Calculated properties

Formula & Space group & System & Method & Density of states within about 0.4 eV of the Fermi level [states/eV per atom] \\
\hline
cubic CaYIr$_{4}$ & F-43m & Sr at the Y position, 1/4 substitution & LDA & 0.767 \\